DFT results

compound	system	functional	remark	adsorption energy (negative if bound) [eV]
iPrOH adsorbed on θ-TaN(0001), with a full layer of NH in the places of the next N	not dissociated, surface concentration 1.12E14 cm-2	rev-vdW-DF2	not checked against measurements; an idealized termination	-0.42